Simulation summary

In experiments on TlCl (Pm-3m), the zone-centre TO phonon is 63 cm⁻¹ (infrared reflectivity oscillator fit). According to PBEsol, thallium chloride (Pm-3m) (remark: without LO-TO splitting) has an ω_max(Γ) of 57 cm⁻¹.
According to MACE-MPA-0 (machine-learned potential), ordered Nb0.5Ta0.5N (P-3m1) has a G_H of 166.1 GPa, a Hill Young's modulus E_H of 436.9 GPa, an elastic tensor component C11 of 626.9 GPa, an elastic tensor component C12 of 286.6 GPa, an elastic tensor component C13 of 257.6 GPa and an elastic tensor component C33 of 690.9 GPa.